First-principles data

compound	symmetry	theory	result
rhombohedral Ag6TeO8	R-3, no. 148	DFT-HSE06	sizes of the largest moments within atomic spheres (O) 0.41 μB
trigonal PtNaTeO6	P-31c, no. 163	DFT-HSE06	sizes of the largest moments within atomic spheres (Pt) 0.33 μB; sizes of the largest moments within atomic spheres (O) 0.20 μB
triclinic ZrCu2TlCl8	P-1, no. 2	DFT-HSE06	sizes of the largest moments within atomic spheres (Cu) 0.35 μB
NaGeWO5	C2/c	DFT-HSE06	sizes of the largest moments within atomic spheres (W) 0.43 μB
tetragonal HgCu2SrBa3Tl2O10	I4mm, no. 107	DFT-HSE06	sizes of the largest moments within atomic spheres (Cu) 0.66 μB
rhombohedral Pt3NiK2O6	R-3m, no. 166	DFT-HSE06	sizes of the largest moments within atomic spheres (Ni) 1.70 μB; sizes of the largest moments within atomic spheres (Pt) 0.39 μB; sizes of the largest moments within atomic spheres (O) 0.12 μB
orthorhombic TiCr2La2BaO9	Cmmm, no. 65	DFT-HSE06	sizes of the largest moments within atomic spheres (Cr) 2.38 μB
K2UTaO6	Fm-3m	DFT-HSE06	sizes of the largest moments within atomic spheres (U) 0.89 μB